r²SCAN on HSE06 geometries gives interstitial Ca in diamond cubic Si (Fd-3m) (charge +1, spin 1/2, about C3v symmetry, nucleus: Si with 4 Si at 2.34 to 2.50 Å and 1 Ca at 2.83 Å, 2.83 Å from the atom with the most spin, mean of 3 alike) (remark: probably depends on the cell's size; the isotropic part lacks core polarization) a ²⁹Si a_iso of -2.98 MHz and a silicon-29 dipolar hyperfine coupling constant (A∥ − A_iso)/2 of -4.49 MHz.